GAM gives CdAl7 [Fm-3m] a ΔH_f of 0.14 eV/atom.
PBEsol gives Mn6BGe2 [No. 189] a theoretical bandgap of 0.00 eV.
r2SCAN+rVV10 predicts that SbB2N3 [No. 176] has an electronic density of states near the Fermi level (within about 0.4 eV) of 0.464 states/eV per atom.
r2SCAN predicts that MnNi5Ga2 [No. 139] (remark: not the ground state) has a net magnetization of 0.68 μ_B/atom.
r2SCAN+rVV10 predicts that HfTaTeSSe2 [Pm] (+1.2% biaxial strain in the (001) plane) has a distance from Ta to its farthest first-shell neighbor of 2.802 Å and a strain along the (001) plane normal of -0.620 %.
HSE06 gives Cd2FeHgTe4 [No. 25] (uniaxial strain ∥ [010]: +0.75%) a volume of 34.0 Å3/atom.
HSE06 gives BaSrAl2F10 [C2] a CBM effective mass of 0.55 mₑ.
MACE-MPA-0 (machine-learned potential) predicts that LaCe5IrSe2 [Amm2] has a lowest optical phonon frequency at Γ (imaginary shown as negative) of 33.01 cm^-1.
PBEsol gives Y2CoNi3Si4 [No. 115] (biaxially strained by +1% in the (100) plane) an electronic density of states near the Fermi level (within about 0.2 eV) of 0.528 states/eV per atom, a spin polarisation of the electronic states near the Fermi level of 4.75 %, a max. atomic spin moment m_s of 0.414 μB, a strain energy of 2.614 meV/atom and a mean in-plane stress σ_∥ (positive = tensile) of 2.934 GPa.
HSE06 predicts that Ba2MgF6 [No. 139] has a unit-cell edge length a of 4.042 Å, a c-axis lattice parameter of 16.54 Å, a density ρ of 5.076 g cm⁻³ and a nearest-neighbor distance averaged over all atoms of 2.245 Å.
optPBE-vdW predicts that Ba2AuCuAs2 [No. 187] (P = 6 GPa) has an electronic density of states near the Fermi level (within about 0.2 eV) of 0.071 states/eV per atom.
PET-OMat-S (machine-learned potential) predicts that Li3Cu3P2S8 [No. 1] has a volume of 18.6 Å3/atom.
HSE06+D3 predicts that CAuClSe [No. 63] has a theoretical bandgap of 2.98 eV.
MACE-MPA-0 (machine-learned potential) predicts that CaScIrPt [No. 38] (remark: doubtful: it relaxed to a cell whose proportions differ from the given one's by over 8%; without LO-TO splitting) has a maximum zone-center phonon frequency (no LO-TO splitting) of 216 cm^-1.
mTASK gives Li2MgCdN2 [R3m] a CBM effective mass of 0.21 mₑ.
PET-OMat-S (machine-learned potential) gives Y2TiIrSi2 [No. 115] a volume of 19.4 Å3/atom.
PBEsol+DMFT gives Mn2Fe2Al7 [C2/m] a theoretical bandgap of 0.00 eV.
r2SCAN gives 4H-SnS2 (uniaxial strain ∥ [11-20]: +2%) a photon energy at which the absorption coefficient reaches 10 μm⁻¹ of 3.022 eV, a R(589 nm) of 24.34 %, an optical constant n at 589 nm of 2.947, an extinction coefficient at 589 nm of 0.019, an optical constant n at 193 nm of 2.520 and an extinction coefficient at 193 nm of 2.276. Experiment gives unstrained SnS2 (P-3m1) a refractive index of 2.85 (in the basal plane).
PBEsol predicts that W3CrO12 [No. 8] (P = 5 GPa) (remark: doubtful) has a CBM effective mass of 0.91 mₑ.
MACE-MPA-0 (machine-learned potential) gives ScWN3 [No. 12] (remark: doubtful: it relaxed to a cell whose proportions differ from the given one's by over 8%) a ΔH_f of -1.00 eV/atom.
MACE-MPA-0 (machine-learned potential) predicts that La2NiCd4Ge2 [I4/mmm] has a ΔH_f of -0.38 eV/atom.
HSE06 gives Ag2CuS2 [P21/c] (at 16 GPa) an electronic density of states near the Fermi level (within about 0.2 eV) of 0.188 states/eV per atom.
HSE06 predicts that Ba2AuNiSb2 [No. 187] has a ΔH_f of -0.85 eV/atom.
HISS predicts that C6H4ClNO2 [No. 2] (P = 3 GPa) has a CBM effective mass of 1.08 mₑ.